Calculated properties

formula & space group & case & method & result \\
\hline
C12H12Cl4AuN2 & P-1 & at 1 GPa & rVV10 & calculated bandgap energy 0.00 eV \\
PtSi2O4 & P21/c & - & HSE06 hybrid DFT & calculated bandgap energy 1.99 eV \\
Mg4Hg2S3Se3 & P3m1 & - & MACE-MPA-0+D3(BJ) (machine-learned potential) & volume 25.5 Å³/atom \\
Ti-Co-Ag compound TiCoAg & I4mm & at 7.5 GPa & DFT (PBEsol) & volume 13.5 Å³/atom \\